Calculated properties

Au2 Bi1 Sr2 in Immm was studied in DFT (PBEsol), where its lowest optical phonon at the zone centre (negative if imaginary) equals 41.00 cm⁻¹.

Within r2SCAN meta-GGA, Cr2Fe2PtNi3 in I4mm (remark: doubtful: it relaxed to a cell whose proportions differ from the given one's by over 8%) is found to have a lowest optical phonon at the zone centre (negative if imaginary) of 116.7 cm⁻¹.

Au1 Co1 S2 in R-3m was studied in DFT-LDA, where its lowest optical phonon at the zone centre (negative if imaginary) equals 78.30 cm⁻¹.

Within PET-OMat-S (machine-learned potential), chalcopyrite AuInS2 is found to have a lowest optical phonon at the zone centre (negative if imaginary) of -32.35 cm⁻¹.

Within r2SCAN+D3(BJ), C12H12O4 in C2/m is found to have a lowest optical phonon at the zone centre (negative if imaginary) of 35.48 cm⁻¹.

Within PET-MAD-S 1.6 (machine-learned potential), Rb2CaBr2I2 in I4/mmm is found to have a lowest optical phonon at the zone centre (negative if imaginary) of 31.69 cm⁻¹.

ScGeNO2 in Imma was studied in DFT (PBEsol), where its lowest optical phonon at the zone centre (negative if imaginary) equals -228.7 cm⁻¹, its onset of strong absorption (10 per μm) equals 2.764 eV, its reflectance at 589 nm equals 24.05 %, its refractive index at 589 nm equals 2.922, its extinction coefficient at 589 nm equals 0.083 and its refractive index at 193 nm equals 2.123.

Within DFT (PBEsol), Pb2 Pd6 Sc1 in P-62m is found to have a lowest optical phonon at the zone centre (negative if imaginary) of 31.25 cm⁻¹.

Within SevenNet-0 (machine-learned potential), In1 Mg1 Pt1 Ru1 in P4/mmm (remark: doubtful: it relaxed to a cell whose proportions differ from the given one's by over 8%) is found to have a lowest optical phonon at the zone centre (negative if imaginary) of 48.46 cm⁻¹.

Within SevenNet-l3i5 (machine-learned potential), ordered Hf0.5Zr0.5Si in P4/mmm (+2% uniaxial strain along [100]) is found to have a lowest optical phonon at the zone centre (negative if imaginary) of 79.31 cm⁻¹.

Hg4 Mg1 S2 Se3 in R3m was studied in PET-OMat-S (machine-learned potential), where its lowest optical phonon at the zone centre (negative if imaginary) equals 18.27 cm⁻¹.

Within PET-OMat-S (machine-learned potential), Ni1 Pt12 Re3 in P4/mmm is found to have a lowest optical phonon at the zone centre (negative if imaginary) of 42.63 cm⁻¹.

Within MACE-MPA-0 (machine-learned potential), Ni1 Pt2 Ru1 Si4 in Pm is found to have a lowest optical phonon at the zone centre (negative if imaginary) of 79.66 cm⁻¹.

Within PET-OMat-S (machine-learned potential), Ir7 Mn2 in P-31m (remark: not the ground state) is found to have a lowest optical phonon at the zone centre (negative if imaginary) of 74.68 cm⁻¹.

LaMnSbO6 in P312 was studied in PET-OMat-S (machine-learned potential), where its lowest optical phonon at the zone centre (negative if imaginary) equals 116.0 cm⁻¹.

Within MACE-MPA-0 (machine-learned potential), As1 Lu2 Te1 in P63/mmc is found to have a lowest optical phonon at the zone centre (negative if imaginary) of 37.23 cm⁻¹.

Within PET-OMat-S (machine-learned potential), Ca1 Co3 Nb1 Ta1 in I4/mmm is found to have a lowest optical phonon at the zone centre (negative if imaginary) of 68.10 cm⁻¹.

Rb3NaAg2Bi2 in Pm was studied in DFT (PBEsol), where its lowest optical phonon at the zone centre (negative if imaginary) equals 39.50 cm⁻¹.

Within DFT (PBEsol), Au2 S2 Sr1 in P-3m1 is found to have a lowest optical phonon at the zone centre (negative if imaginary) of 34.50 cm⁻¹.

CBrN in P4/nmm (at 1 GPa) was studied in DFT-LDA, where its lowest optical phonon at the zone centre (negative if imaginary) equals 77.94 cm⁻¹.

Within PET-OMat-S (machine-learned potential), TiCoSn in P-62m is found to have a lowest optical phonon at the zone centre (negative if imaginary) of 88.88 cm⁻¹.

MgLaPd4In2 in R-3m was studied in MACE-MPA-0 (machine-learned potential), where its lowest optical phonon at the zone centre (negative if imaginary) equals 50.00 cm⁻¹.

Within r2SCAN meta-GGA, C3H9Br2IS in C2/c is found to have a lowest optical phonon at the zone centre (negative if imaginary) of 10.91 cm⁻¹.

Within rVV10, C2H6P10S2 in P-1 is found to have a lowest optical phonon at the zone centre (negative if imaginary) of -33.58 cm⁻¹.

Within PET-MAD-S 1.6+D3(BJ) (machine-learned potential), CuVF6 in R-3 is found to have a lowest optical phonon at the zone centre (negative if imaginary) of 116.6 cm⁻¹.

Mn3 W5 in P4/mmm was studied in PET-OMat-S (machine-learned potential), where its lowest optical phonon at the zone centre (negative if imaginary) equals 58.33 cm⁻¹.

Li2 Pb1 Sn1 in F-43m was studied in SevenNet-0 (machine-learned potential), where its lowest optical phonon at the zone centre (negative if imaginary) equals 79.98 cm⁻¹.

F6 Ir1 Li1 Rb1 in P312 was studied in DFT (PBEsol), where its lowest optical phonon at the zone centre (negative if imaginary) equals 59.93 cm⁻¹.

Within PET-OMat-S (machine-learned potential), Ni2 Se3 in R-3 is found to have a lowest optical phonon at the zone centre (negative if imaginary) of 99.22 cm⁻¹.

cesium uranate (Cs2UO4) in I4/mmm was studied in DFT (PBEsol), where its lowest optical phonon at the zone centre (negative if imaginary) equals 64.52 cm⁻¹, its mean electronic relative permittivity equals 4.144, its long-wavelength refractive index (mean over directions) equals 2.036 and its birefringence (extraordinary less ordinary index) equals -0.225.

Within DFT (PBEsol), Ga2 O7 Si2 in C2/m is found to have a lowest optical phonon at the zone centre (negative if imaginary) of 44.37 cm⁻¹, a mean electronic relative permittivity of 3.463 and a long-wavelength refractive index (mean over directions) of 1.861.

Within HSE06 hybrid DFT, Al1 Cd3 Pt4 in I4/mmm is found to have a lowest optical phonon at the zone centre (negative if imaginary) of 65.64 cm⁻¹.